Relaxed structures from a DFT study of the reaction O-ZnMe* + O3 → O-Zn(OOOMe)* (oxidant's insertion; following O-H* + ZnMe2 → O-ZnMe* + CH4; the grafted Zn is bonded to one O of the surface) on α-cristobalite SiO2(101) with 4.9 single silanols per nm²

They can include metastable forms and reference structures, such as a clean host or a free molecule. Learned potentials proposed many of the starting structures, and made any amorphous part.

A slab (CH18O67Si32Zn), relaxed in r2SCAN+rVV10 with the first 40 atoms held:
119
Lattice="12.8567 0 0 -2.0524 12.6918 0 0 0 25" pbc="T T F"
H 7.08 2.814 6
H 3.353 5.987 6
H -0.375 9.16 6
H 8.755 12.333 6
H 1.73 0.184 6.474
H 10.859 3.357 6.474
H 7.132 6.53 6.474
H 3.405 9.703 6.474
O 5.86 1.102 7.332
O 2.133 4.275 7.332
O 11.262 7.448 7.332
O 7.535 10.621 7.332
Si 6.589 2.542 7.355
Si 2.862 5.715 7.355
Si -0.866 8.888 7.355
Si 8.264 12.061 7.355
Si 2.254 0.294 7.843
O 9.266 0.518 7.774
Si 11.383 3.467 7.843
O 5.539 3.691 7.774
Si 7.656 6.64 7.843
O 1.812 6.864 7.774
Si 3.929 9.813 7.843
O 10.942 10.037 7.774
O 0 2.816 7.898
O 9.129 5.989 7.898
O 5.402 9.162 7.898
O 1.675 12.335 7.898
Si 5.232 0.017 8.345
O 2.383 1.84 8.29
Si 1.505 3.19 8.345
O 11.512 5.013 8.29
Si 10.634 6.363 8.345
O 7.785 8.186 8.29
Si 6.907 9.536 8.345
O 4.058 11.358 8.29
O 7.806 2.577 8.414
O 4.078 5.75 8.414
O 0.351 8.923 8.414
O 9.48 12.096 8.414
Si 9.105 1.719 8.853
O 10.407 2.674 8.865
Si 5.377 4.892 8.857
O 6.68 5.847 8.864
Si 1.65 8.068 8.859
O 2.958 9.017 8.862
Si 10.778 11.238 8.854
O -0.776 12.193 8.863
O 5.267 0.657 9.823
O 1.52 3.825 9.827
O 10.646 6.997 9.827
O 6.944 10.169 9.824
O 10.561 10.669 10.349
O 8.91 1.147 10.353
O 5.179 4.333 10.363
O 1.457 7.538 10.375
Si 4.557 0.386 11.242
O 0.042 2.173 11.244
O 9.177 5.337 11.243
O 5.475 8.493 11.23
O 1.733 11.659 11.178
Si 0.846 3.581 11.268
Si 9.967 6.753 11.264
Si 6.257 9.913 11.25
O 3.545 1.601 11.563
O -0.157 4.803 11.601
O 8.95 7.964 11.596
O 5.227 11.121 11.554
Si 9.372 1.354 11.893
Si 5.624 4.52 11.911
Si 1.9 7.754 11.921
Si 11.049 10.87 11.882
O -0.339 10.257 12.093
O 10.841 0.752 12.153
O 7.105 3.936 12.16
O 3.374 7.144 12.174
O 9.467 2.916 12.282
O 5.718 6.084 12.317
O -1.697 12.437 12.264
O 5.717 0.403 12.385
Si 12.391 1.128 12.384
O 2.004 3.58 12.397
Si 8.654 4.306 12.389
O 11.122 6.771 12.396
Si 4.928 7.486 12.386
O 2.014 9.303 12.356
O 7.397 9.949 12.397
Si 1.19 10.708 12.4
Si 3.316 2.692 12.741
Si -0.404 5.92 12.75
Si 8.726 9.087 12.745
Si 4.997 12.246 12.688
O 8.314 0.543 12.821
O 4.58 3.702 12.838
O 0.851 6.935 12.846
O 9.993 10.084 12.831
O -0.239 1.815 13.845
O 8.892 5.001 13.844
O 5.18 8.223 13.83
O 1.395 11.512 13.761
H 3.13 0.953 14.132
O 2.995 1.913 14.131
O 4.671 11.444 14.099
H 0.656 1.754 14.205
H 9.795 4.948 14.188
O -0.749 5.192 14.165
H 6.085 8.151 14.169
O 8.365 8.362 14.159
H 5.041 10.552 14.166
H -0.37 4.321 14.325
H 8.747 7.493 14.326
Zn 2.674 11.544 15.094
H 3.234 9.095 15.29
C 2.77 9.656 16.095
O 5.622 0.081 16.304
H 1.717 9.478 16.271
O 1.43 12.504 16.684
H 3.38 9.862 16.966
O 4.583 0.318 17.161

A slab (CH18O67Si32Zn), relaxed in r2SCAN+rVV10 with the first 40 atoms held:
119
Lattice="12.8567 0 0 -2.0524 12.6918 0 0 0 25" pbc="T T F"
H 7.08 2.814 6
H 3.353 5.987 6
H -0.375 9.16 6
H 8.755 12.333 6
H 1.73 0.184 6.474
H 10.859 3.357 6.474
H 7.132 6.53 6.474
H 3.405 9.703 6.474
O 5.86 1.102 7.332
O 2.133 4.275 7.332
O 11.262 7.448 7.332
O 7.535 10.621 7.332
Si 6.589 2.542 7.355
Si 2.862 5.715 7.355
Si -0.866 8.888 7.355
Si 8.264 12.061 7.355
Si 2.254 0.294 7.843
O 9.266 0.518 7.774
Si 11.383 3.467 7.843
O 5.539 3.691 7.774
Si 7.656 6.64 7.843
O 1.812 6.864 7.774
Si 3.929 9.813 7.843
O 10.942 10.037 7.774
O 0 2.816 7.898
O 9.129 5.989 7.898
O 5.402 9.162 7.898
O 1.675 12.335 7.898
Si 5.232 0.017 8.345
O 2.383 1.84 8.29
Si 1.505 3.19 8.345
O 11.512 5.013 8.29
Si 10.634 6.363 8.345
O 7.785 8.186 8.29
Si 6.907 9.536 8.345
O 4.058 11.358 8.29
O 7.806 2.577 8.414
O 4.078 5.75 8.414
O 0.351 8.923 8.414
O 9.48 12.096 8.414
Si 9.107 1.719 8.855
O 10.407 2.676 8.865
Si 5.379 4.894 8.852
O 6.68 5.85 8.863
Si 1.651 8.065 8.854
O 2.954 9.02 8.862
Si 10.777 11.236 8.853
O -0.777 12.192 8.863
O 5.221 0.643 9.839
O 1.516 3.834 9.82
O 10.655 7.006 9.823
O 6.954 10.19 9.815
O 10.557 10.653 10.342
O 8.925 1.15 10.36
O 5.197 4.329 10.354
O 1.471 7.485 10.351
O 9.208 5.339 11.24
O 5.455 8.531 11.188
Si 6.261 9.933 11.237
Si 4.541 0.42 11.29
O 0.065 2.172 11.251
Si 0.843 3.594 11.262
Si 9.984 6.762 11.263
O 1.687 11.713 11.279
O -0.177 4.805 11.588
O 8.954 7.963 11.592
O 5.244 11.147 11.556
O 3.586 1.667 11.66
Si 9.402 1.359 11.896
Si 5.668 4.559 11.887
Si 1.927 7.725 11.888
Si 11.056 10.849 11.872
O -0.345 10.206 12.08
O 10.868 0.755 12.162
O 7.134 3.946 12.15
O 5.796 6.132 12.243
O 3.406 7.123 12.16
O -1.676 12.418 12.237
O 9.496 2.921 12.284
Si 4.956 7.502 12.343
O 2.042 9.285 12.257
O 5.731 0.404 12.406
Si 12.427 1.113 12.385
O 2.001 3.636 12.383
Si 8.683 4.311 12.387
O 11.14 6.792 12.395
O 7.395 9.945 12.389
Si 1.177 10.657 12.428
Si -0.392 5.927 12.739
Si 8.725 9.086 12.739
Si 5.021 12.266 12.694
O 8.34 0.556 12.832
Si 3.334 2.812 12.789
O 4.606 3.813 12.843
O 0.881 6.921 12.831
O 9.989 10.084 12.829
O 8.918 5.006 13.843
O 5.226 8.232 13.788
O -0.178 1.775 13.851
O 1.355 11.286 13.871
H 6.135 8.153 14.118
H 5.081 10.536 14.139
O 4.72 11.436 14.112
H 0.724 1.715 14.194
O 2.977 2.198 14.238
H 9.823 4.957 14.183
O -0.74 5.209 14.16
O 8.354 8.358 14.151
H 8.739 7.491 14.319
H -0.311 4.369 14.354
H 3.697 1.781 14.75
H 3.299 8.855 14.978
Zn 2.784 11.535 14.996
O 5.125 0.913 15.312
H 1.677 9.251 15.79
C 2.754 9.345 15.774
O 5.272 0.719 16.639
H 3.268 9.543 16.707
O 3.112 12.102 16.91

A slab (CH18O67Si32Zn), relaxed in r2SCAN+rVV10 with the first 40 atoms held:
119
Lattice="12.8567 0 0 -2.0524 12.6918 0 0 0 25" pbc="T T F"
H 7.08 2.814 6
H 3.353 5.987 6
H -0.375 9.16 6
H 8.755 12.333 6
H 1.73 0.184 6.474
H 10.859 3.357 6.474
H 7.132 6.53 6.474
H 3.405 9.703 6.474
O 5.86 1.102 7.332
O 2.133 4.275 7.332
O 11.262 7.448 7.332
O 7.535 10.621 7.332
Si 6.589 2.542 7.355
Si 2.862 5.715 7.355
Si -0.866 8.888 7.355
Si 8.264 12.061 7.355
Si 2.254 0.294 7.843
O 9.266 0.518 7.774
Si 11.383 3.467 7.843
O 5.539 3.691 7.774
Si 7.656 6.64 7.843
O 1.812 6.864 7.774
Si 3.929 9.813 7.843
O 10.942 10.037 7.774
O 0 2.816 7.898
O 9.129 5.989 7.898
O 5.402 9.162 7.898
O 1.675 12.335 7.898
Si 5.232 0.017 8.345
O 2.383 1.84 8.29
Si 1.505 3.19 8.345
O 11.512 5.013 8.29
Si 10.634 6.363 8.345
O 7.785 8.186 8.29
Si 6.907 9.536 8.345
O 4.058 11.358 8.29
O 7.806 2.577 8.414
O 4.078 5.75 8.414
O 0.351 8.923 8.414
O 9.48 12.096 8.414
Si 9.106 1.72 8.851
O 10.407 2.675 8.864
Si 5.376 4.889 8.854
O 6.678 5.847 8.864
Si 1.651 8.068 8.859
O 2.957 9.018 8.862
Si 10.78 11.238 8.854
O -0.776 12.194 8.863
O 5.272 0.67 9.812
O 1.526 3.83 9.826
O 10.652 7.004 9.824
O 6.901 10.172 9.83
O 5.182 4.289 10.342
O 8.921 1.148 10.353
O 1.465 7.532 10.374
O 10.576 10.668 10.351
Si 4.559 0.401 11.227
O 0.049 2.19 11.246
O 9.162 5.368 11.238
O 1.743 11.67 11.171
Si 0.856 3.595 11.269
Si 9.969 6.773 11.262
O 5.472 8.523 11.295
Si 6.249 9.942 11.285
O 3.535 1.61 11.536
O -0.141 4.82 11.602
O 8.966 7.994 11.591
O 5.232 11.154 11.629
Si 9.4 1.382 11.882
Si 5.639 4.494 11.883
Si 1.918 7.75 11.918
Si 11.071 10.88 11.881
O 7.121 3.908 12.141
O -0.317 10.271 12.104
O 10.859 0.762 12.156
O 9.512 2.949 12.245
O 5.738 6.064 12.235
O 3.382 7.124 12.179
O -1.675 12.45 12.25
O 2.036 9.305 12.336
O 5.718 0.439 12.362
Si 12.41 1.137 12.382
O 2.013 3.587 12.402
Si 8.661 4.316 12.372
O 11.124 6.778 12.395
Si 4.941 7.455 12.403
O 7.427 9.988 12.393
Si 1.219 10.711 12.392
Si 3.324 2.69 12.727
Si -0.397 5.936 12.75
Si 8.743 9.114 12.743
Si 5.007 12.322 12.72
O 8.335 0.608 12.834
O 4.596 3.689 12.826
O 0.854 6.956 12.85
O 10.019 10.101 12.839
O -0.215 1.81 13.848
O 8.887 4.993 13.838
O 1.457 11.508 13.757
O 5.186 8.061 13.891
H 3.184 0.931 14.088
O 3.009 1.886 14.106
H 0.688 1.757 14.193
H 9.791 4.951 14.178
O -0.742 5.21 14.166
H 6.106 8.146 14.176
O 8.381 8.39 14.157
O 4.685 11.654 14.194
H -0.347 4.349 14.337
H 8.762 7.523 14.33
H 5.383 11.629 14.856
H 3.469 8.882 15.073
Zn 2.647 11.266 15.143
H 1.639 8.91 15.394
C 2.641 9.167 15.716
O 3.622 11.959 16.67
H 2.821 9.187 16.783
O 1.461 11.753 16.96
O 2.589 11.976 17.576

A slab (CH18O67Si32Zn), relaxed in r2SCAN+rVV10 with the first 40 atoms held:
119
Lattice="12.8567 0 0 -2.0524 12.6918 0 0 0 25" pbc="T T F"
H 7.08 2.814 6
H 3.353 5.987 6
H -0.375 9.16 6
H 8.755 12.333 6
H 1.73 0.184 6.474
H 10.859 3.357 6.474
H 7.132 6.53 6.474
H 3.405 9.703 6.474
O 5.86 1.102 7.332
O 2.133 4.275 7.332
O 11.262 7.448 7.332
O 7.535 10.621 7.332
Si 6.589 2.542 7.355
Si 2.862 5.715 7.355
Si -0.866 8.888 7.355
Si 8.264 12.061 7.355
Si 2.254 0.294 7.843
O 9.266 0.518 7.774
Si 11.383 3.467 7.843
O 5.539 3.691 7.774
Si 7.656 6.64 7.843
O 1.812 6.864 7.774
Si 3.929 9.813 7.843
O 10.942 10.037 7.774
O 0 2.816 7.898
O 9.129 5.989 7.898
O 5.402 9.162 7.898
O 1.675 12.335 7.898
Si 5.232 0.017 8.345
O 2.383 1.84 8.29
Si 1.505 3.19 8.345
O 11.512 5.013 8.29
Si 10.634 6.363 8.345
O 7.785 8.186 8.29
Si 6.907 9.536 8.345
O 4.058 11.358 8.29
O 7.806 2.577 8.414
O 4.078 5.75 8.414
O 0.351 8.923 8.414
O 9.48 12.096 8.414
Si 9.105 1.719 8.853
O 10.407 2.674 8.865
Si 5.377 4.892 8.857
O 6.68 5.847 8.865
Si 1.651 8.069 8.859
O 2.958 9.017 8.862
Si 10.778 11.238 8.854
O -0.776 12.193 8.863
O 5.269 0.657 9.823
O 1.519 3.824 9.828
O 10.646 6.997 9.827
O 6.943 10.17 9.824
O 10.561 10.669 10.349
O 8.91 1.147 10.354
O 5.178 4.332 10.362
O 1.458 7.539 10.375
Si 4.556 0.388 11.241
O 0.04 2.175 11.246
O 9.176 5.338 11.244
O 5.473 8.495 11.229
O 1.731 11.662 11.178
Si 0.845 3.582 11.269
Si 9.966 6.754 11.265
Si 6.255 9.915 11.25
O 3.545 1.605 11.557
O -0.156 4.806 11.601
O 8.949 7.966 11.595
O 5.226 11.123 11.555
Si 9.371 1.355 11.893
Si 5.624 4.521 11.91
Si 1.899 7.756 11.921
Si 11.048 10.871 11.882
O -0.34 10.259 12.096
O 10.84 0.752 12.155
O 7.104 3.936 12.16
O 3.374 7.147 12.177
O 9.467 2.917 12.282
O 5.718 6.085 12.314
O -1.698 12.438 12.264
O 5.714 0.406 12.385
Si 12.39 1.128 12.385
O 2.002 3.579 12.398
Si 8.653 4.307 12.389
O 11.121 6.772 12.397
Si 4.929 7.487 12.386
O 2.013 9.306 12.357
O 7.395 9.95 12.397
Si 1.189 10.71 12.401
Si 3.317 2.693 12.739
Si -0.404 5.922 12.75
Si 8.724 9.088 12.744
Si 4.994 12.248 12.689
O 8.312 0.545 12.821
O 4.578 3.704 12.837
O 0.851 6.938 12.847
O 9.992 10.085 12.831
O -0.24 1.813 13.847
O 8.89 5.001 13.845
O 5.184 8.221 13.83
O 1.395 11.515 13.762
H 3.129 0.943 14.112
O 3 1.905 14.125
O 4.667 11.449 14.101
H 0.655 1.75 14.208
H 9.792 4.947 14.189
O -0.749 5.194 14.165
H 6.089 8.15 14.167
O 8.363 8.362 14.158
H 5.049 10.562 14.176
H -0.369 4.323 14.326
H 8.746 7.494 14.325
Zn 2.666 11.52 15.102
H 3.203 9.063 15.228
C 2.771 9.606 16.064
H 1.722 9.438 16.27
O 3.568 12.69 16.364
O 1.432 12.385 16.74
H 3.411 9.786 16.918
O 4.587 0.177 17.241

A slab (CH18O64Si32Zn), relaxed in r2SCAN+rVV10 with the first 40 atoms held:
116
Lattice="12.8567 0 0 -2.0524 12.6918 0 0 0 25" pbc="T T F"
H 7.08 2.814 6
H 3.353 5.987 6
H -0.375 9.16 6
H 8.755 12.333 6
H 1.73 0.184 6.474
H 10.859 3.357 6.474
H 7.132 6.53 6.474
H 3.405 9.703 6.474
O 5.86 1.102 7.332
O 2.133 4.275 7.332
O 11.262 7.448 7.332
O 7.535 10.621 7.332
Si 6.589 2.542 7.355
Si 2.862 5.715 7.355
Si -0.866 8.888 7.355
Si 8.264 12.061 7.355
Si 2.254 0.294 7.843
O 9.266 0.518 7.774
Si 11.383 3.467 7.843
O 5.539 3.691 7.774
Si 7.656 6.64 7.843
O 1.812 6.864 7.774
Si 3.929 9.813 7.843
O 10.942 10.037 7.774
O 0 2.816 7.898
O 9.129 5.989 7.898
O 5.402 9.162 7.898
O 1.675 12.335 7.898
Si 5.232 0.017 8.345
O 2.383 1.84 8.29
Si 1.505 3.19 8.345
O 11.512 5.013 8.29
Si 10.634 6.363 8.345
O 7.785 8.186 8.29
Si 6.907 9.536 8.345
O 4.058 11.358 8.29
O 7.806 2.577 8.414
O 4.078 5.75 8.414
O 0.351 8.923 8.414
O 9.48 12.096 8.414
Si 9.106 1.721 8.85
O 10.407 2.676 8.864
Si 5.377 4.89 8.854
O 6.679 5.847 8.864
Si 1.65 8.067 8.857
O 2.955 9.018 8.863
Si 10.779 11.238 8.853
O -0.776 12.194 8.864
O 5.27 0.658 9.82
O 1.527 3.828 9.827
O 10.651 7.006 9.823
O 6.912 10.168 9.831
O 8.922 1.147 10.349
O 5.186 4.307 10.35
O 10.57 10.666 10.349
O 1.456 7.521 10.366
Si 4.568 0.402 11.244
O 0.061 2.176 11.246
O 9.169 5.361 11.233
O 1.737 11.679 11.206
Si 0.858 3.587 11.271
Si 9.97 6.769 11.26
O 5.465 8.523 11.284
Si 6.25 9.939 11.281
O 3.55 1.618 11.547
O -0.15 4.804 11.605
O 8.961 7.985 11.593
O 5.242 11.157 11.62
Si 9.399 1.377 11.879
Si 5.645 4.511 11.891
Si 1.916 7.731 11.908
Si 11.066 10.871 11.878
O 10.861 0.758 12.148
O 7.124 3.918 12.146
O -0.322 10.256 12.095
O 9.514 2.944 12.243
O 3.383 7.108 12.154
O 5.748 6.078 12.26
O 2.036 9.287 12.323
O -1.674 12.438 12.255
O 5.724 0.442 12.381
Si 12.411 1.127 12.381
O 2.013 3.586 12.406
Si 8.668 4.313 12.371
O 11.126 6.776 12.391
Si 4.933 7.464 12.4
O 7.418 9.973 12.403
Si 1.211 10.69 12.399
Si 3.333 2.703 12.732
Si -0.4 5.926 12.748
Si 8.74 9.103 12.746
Si 5.009 12.311 12.73
O 8.335 0.605 12.827
O 4.599 3.708 12.832
O 0.859 6.935 12.844
O 10.014 10.093 12.836
O -0.215 1.798 13.849
O 8.902 4.992 13.835
O 1.463 11.424 13.799
O 5.153 8.102 13.881
H 3.266 0.968 14.131
O 3.02 1.906 14.117
H 0.69 1.749 14.186
H 9.809 4.948 14.17
O -0.756 5.206 14.166
H 6.063 8.098 14.206
O 8.391 8.378 14.163
O 4.688 11.635 14.192
H -0.347 4.354 14.349
H 8.776 7.51 14.327
H 5.352 11.051 14.571
Zn 2.602 10.768 15.06
H 3.969 9.09 16.266
C 3.388 9.955 16.589
H 4.053 10.661 17.089
H 2.641 9.619 17.308

A slab (CH18O67Si32Zn), relaxed in r2SCAN+rVV10 with the first 40 atoms held:
119
Lattice="12.8567 0 0 -2.0524 12.6918 0 0 0 25" pbc="T T F"
H 7.08 2.814 6
H 3.353 5.987 6
H -0.375 9.16 6
H 8.755 12.333 6
H 1.73 0.184 6.474
H 10.859 3.357 6.474
H 7.132 6.53 6.474
H 3.405 9.703 6.474
O 5.86 1.102 7.332
O 2.133 4.275 7.332
O 11.262 7.448 7.332
O 7.535 10.621 7.332
Si 6.589 2.542 7.355
Si 2.862 5.715 7.355
Si -0.866 8.888 7.355
Si 8.264 12.061 7.355
Si 2.254 0.294 7.843
O 9.266 0.518 7.774
Si 11.383 3.467 7.843
O 5.539 3.691 7.774
Si 7.656 6.64 7.843
O 1.812 6.864 7.774
Si 3.929 9.813 7.843
O 10.942 10.037 7.774
O 0 2.816 7.898
O 9.129 5.989 7.898
O 5.402 9.162 7.898
O 1.675 12.335 7.898
Si 5.232 0.017 8.345
O 2.383 1.84 8.29
Si 1.505 3.19 8.345
O 11.512 5.013 8.29
Si 10.634 6.363 8.345
O 7.785 8.186 8.29
Si 6.907 9.536 8.345
O 4.058 11.358 8.29
O 7.806 2.577 8.414
O 4.078 5.75 8.414
O 0.351 8.923 8.414
O 9.48 12.096 8.414
Si 1.643 8.064 8.848
Si 9.107 1.721 8.851
O 10.409 2.675 8.864
Si 5.377 4.895 8.861
O 6.682 5.847 8.863
O 2.954 9.011 8.867
Si 10.782 11.238 8.854
O -0.775 12.196 8.862
O 5.262 0.642 9.83
O 1.538 3.833 9.823
O 10.667 7.009 9.819
O 6.926 10.144 9.843
O 1.368 7.48 10.325
O 8.926 1.157 10.357
O 5.191 4.36 10.377
O 10.602 10.667 10.354
O 0.103 2.143 11.22
O 9.203 5.341 11.217
O 1.761 11.649 11.245
Si 4.588 0.374 11.267
Si 0.873 3.568 11.262
Si 9.995 6.754 11.255
O 5.497 8.488 11.309
Si 6.287 9.898 11.303
O 3.575 1.586 11.598
O -0.163 4.757 11.605
O 8.979 7.962 11.589
O 5.28 11.123 11.638
Si 1.903 7.649 11.84
Si 9.418 1.378 11.884
Si 5.649 4.542 11.924
O 3.372 6.996 11.934
Si 11.096 10.863 11.887
O 10.886 0.766 12.134
O 7.133 3.95 12.15
O -0.296 10.242 12.127
O 2.063 9.203 12.247
O 9.511 2.94 12.274
O -1.65 12.429 12.273
O 5.76 0.403 12.389
Si 12.439 1.12 12.371
O 2.03 3.58 12.392
Si 8.681 4.323 12.373
O 5.734 6.093 12.381
O 11.153 6.758 12.383
Si 4.852 7.45 12.384
O 7.446 9.917 12.434
Si 1.257 10.61 12.405
Si 3.346 2.706 12.747
Si -0.393 5.884 12.747
Si 5.055 12.285 12.737
O 8.373 0.584 12.836
O 4.617 3.699 12.843
O 0.887 6.868 12.831
Si 8.788 9.064 12.762
O 10.032 10.094 12.831
O -0.194 1.821 13.827
O 8.913 5.037 13.823
O 4.709 8.162 13.829
O 1.59 11.236 13.842
H 0.711 1.781 14.168
O 2.997 1.96 14.154
H 9.82 5.01 14.16
O -0.757 5.163 14.162
H 8.655 7.368 14.218
O 8.589 8.33 14.194
O 4.763 11.607 14.205
H 3.336 1.063 14.267
H -0.403 4.28 14.312
H 5.431 8.409 14.421
H 5.471 11.078 14.689
Zn 3.026 10.626 14.782
O 6.051 9.98 15.688
H 8.049 10.041 15.809
O 3.742 9.704 16.232
C 7.202 10.295 16.447
O 4.85 10.336 16.679
H 7.225 11.358 16.703
H 7.233 9.683 17.35

A slab (CH18O67Si32Zn), relaxed in r2SCAN+rVV10 with the first 40 atoms held:
119
Lattice="12.8567 0 0 -2.0524 12.6918 0 0 0 25" pbc="T T F"
H 7.08 2.814 6
H 3.353 5.987 6
H -0.375 9.16 6
H 8.755 12.333 6
H 1.73 0.184 6.474
H 10.859 3.357 6.474
H 7.132 6.53 6.474
H 3.405 9.703 6.474
O 5.86 1.102 7.332
O 2.133 4.275 7.332
O 11.262 7.448 7.332
O 7.535 10.621 7.332
Si 6.589 2.542 7.355
Si 2.862 5.715 7.355
Si -0.866 8.888 7.355
Si 8.264 12.061 7.355
Si 2.254 0.294 7.843
O 9.266 0.518 7.774
Si 11.383 3.467 7.843
O 5.539 3.691 7.774
Si 7.656 6.64 7.843
O 1.812 6.864 7.774
Si 3.929 9.813 7.843
O 10.942 10.037 7.774
O 0 2.816 7.898
O 9.129 5.989 7.898
O 5.402 9.162 7.898
O 1.675 12.335 7.898
Si 5.232 0.017 8.345
O 2.383 1.84 8.29
Si 1.505 3.19 8.345
O 11.512 5.013 8.29
Si 10.634 6.363 8.345
O 7.785 8.186 8.29
Si 6.907 9.536 8.345
O 4.058 11.358 8.29
O 7.806 2.577 8.414
O 4.078 5.75 8.414
O 0.351 8.923 8.414
O 9.48 12.096 8.414
Si 10.78 11.239 8.848
Si 9.106 1.72 8.852
O 10.408 2.675 8.864
Si 5.375 4.89 8.854
O 6.679 5.845 8.865
Si 1.65 8.067 8.854
O 2.955 9.018 8.865
O -0.774 12.194 8.863
O 5.278 0.664 9.817
O 1.539 3.835 9.823
O 10.651 7.002 9.824
O 6.907 10.142 9.846
O 5.169 4.298 10.343
O 10.576 10.669 10.343
O 8.928 1.147 10.355
O 1.443 7.523 10.362
Si 4.59 0.382 11.241
O 0.081 2.174 11.227
O 9.192 5.349 11.247
O 1.776 11.648 11.18
Si 0.877 3.584 11.267
Si 9.986 6.761 11.272
O 5.486 8.488 11.329
Si 6.289 9.891 11.315
O 3.558 1.574 11.575
O -0.129 4.795 11.611
O 8.981 7.977 11.613
O 5.276 11.11 11.671
Si 9.428 1.374 11.879
Si 5.654 4.483 11.879
Si 1.928 7.699 11.896
Si 11.091 10.882 11.863
O 10.891 0.75 12.131
O 7.134 3.874 12.086
O 3.389 7.056 12.111
O -0.299 10.246 12.057
O -1.626 12.448 12.235
O 9.533 2.936 12.257
O 5.761 6.042 12.269
O 2.072 9.261 12.328
O 5.756 0.408 12.369
Si 12.44 1.126 12.365
O 2.037 3.572 12.395
Si 8.663 4.296 12.367
O 11.154 6.764 12.387
Si 4.933 7.419 12.427
O 7.463 9.928 12.425
Si 1.229 10.664 12.361
Si 3.345 2.683 12.739
Si 5.053 12.303 12.732
O 8.375 0.589 12.837
O 4.624 3.669 12.828
Si -0.384 5.912 12.759
O 0.876 6.925 12.849
Si 8.81 9.096 12.779
O 10.05 10.127 12.834
O -0.191 1.803 13.831
O 8.802 4.966 13.842
O 1.511 11.377 13.776
O 5.223 7.995 13.898
O 3.013 1.914 14.136
H 3.284 0.987 14.187
H 0.713 1.76 14.172
H 9.698 5.07 14.188
O -0.723 5.189 14.176
O 8.72 8.407 14.241
O 4.703 11.663 14.217
H -0.384 4.299 14.317
H 8.224 7.584 14.303
H 4.603 8.371 14.554
Zn 2.937 10.634 14.627
H 5.385 11.216 14.771
O 3.679 9.322 15.703
H 6.183 8.263 16.233
H 7.549 9.398 16.175
O 5.761 10.298 16.19
C 6.573 9.204 16.618
O 4.414 10.086 16.678
H 6.63 9.196 17.706

A slab (CH18O67Si32Zn), relaxed in r2SCAN+rVV10 with the first 40 atoms held:
119
Lattice="12.8567 0 0 -2.0524 12.6918 0 0 0 25" pbc="T T F"
H 7.08 2.814 6
H 3.353 5.987 6
H -0.375 9.16 6
H 8.755 12.333 6
H 1.73 0.184 6.474
H 10.859 3.357 6.474
H 7.132 6.53 6.474
H 3.405 9.703 6.474
O 5.86 1.102 7.332
O 2.133 4.275 7.332
O 11.262 7.448 7.332
O 7.535 10.621 7.332
Si 6.589 2.542 7.355
Si 2.862 5.715 7.355
Si -0.866 8.888 7.355
Si 8.264 12.061 7.355
Si 2.254 0.294 7.843
O 9.266 0.518 7.774
Si 11.383 3.467 7.843
O 5.539 3.691 7.774
Si 7.656 6.64 7.843
O 1.812 6.864 7.774
Si 3.929 9.813 7.843
O 10.942 10.037 7.774
O 0 2.816 7.898
O 9.129 5.989 7.898
O 5.402 9.162 7.898
O 1.675 12.335 7.898
Si 5.232 0.017 8.345
O 2.383 1.84 8.29
Si 1.505 3.19 8.345
O 11.512 5.013 8.29
Si 10.634 6.363 8.345
O 7.785 8.186 8.29
Si 6.907 9.536 8.345
O 4.058 11.358 8.29
O 7.806 2.577 8.414
O 4.078 5.75 8.414
O 0.351 8.923 8.414
O 9.48 12.096 8.414
Si 10.78 11.239 8.848
Si 9.106 1.721 8.851
O 10.408 2.675 8.864
Si 5.375 4.89 8.854
O 6.679 5.845 8.865
Si 1.65 8.067 8.854
O 2.955 9.018 8.864
O -0.774 12.194 8.863
O 5.278 0.664 9.818
O 1.541 3.836 9.822
O 10.65 7.002 9.825
O 6.908 10.141 9.846
O 5.17 4.298 10.344
O 10.576 10.67 10.343
O 8.928 1.148 10.355
O 1.441 7.523 10.362
Si 4.589 0.382 11.241
O 0.079 2.175 11.224
O 9.187 5.352 11.246
O 1.774 11.649 11.179
Si 0.876 3.585 11.265
Si 9.985 6.762 11.271
O 5.481 8.491 11.329
Si 6.288 9.892 11.315
O 3.558 1.575 11.574
O -0.131 4.797 11.608
O 8.982 7.98 11.613
O 5.277 11.114 11.669
Si 9.426 1.376 11.879
Si 5.652 4.485 11.879
Si 1.925 7.699 11.897
Si 11.088 10.884 11.864
O 10.889 0.754 12.134
O 7.132 3.876 12.09
O 3.385 7.057 12.112
O -0.301 10.248 12.06
O -1.629 12.451 12.236
O 9.531 2.939 12.255
O 5.758 6.045 12.268
O 2.068 9.261 12.328
O 5.754 0.407 12.37
Si 12.439 1.13 12.364
O 2.034 3.572 12.395
Si 8.661 4.299 12.367
O 11.15 6.762 12.389
Si 4.929 7.421 12.426
O 7.459 9.927 12.426
Si 1.227 10.665 12.362
Si 3.343 2.684 12.738
Si 5.052 12.304 12.732
O 8.373 0.593 12.837
O 4.621 3.672 12.829
Si -0.386 5.91 12.759
O 0.872 6.925 12.85
Si 8.808 9.097 12.78
O 10.047 10.131 12.835
O -0.19 1.81 13.829
O 8.803 4.969 13.841
O 1.511 11.38 13.776
O 5.218 7.997 13.898
O 3.01 1.913 14.134
H 3.28 0.986 14.184
H 0.714 1.767 14.169
H 9.7 5.072 14.186
O -0.722 5.183 14.173
O 8.719 8.406 14.241
O 4.706 11.661 14.216
H -0.394 4.287 14.305
H 8.234 7.577 14.3
H 4.596 8.371 14.553
Zn 2.935 10.638 14.631
H 5.388 11.211 14.766
O 3.671 9.325 15.707
H 6.161 8.246 16.225
H 7.541 9.364 16.193
O 5.762 10.285 16.191
C 6.557 9.18 16.622
O 4.413 10.091 16.677
H 6.599 9.163 17.71
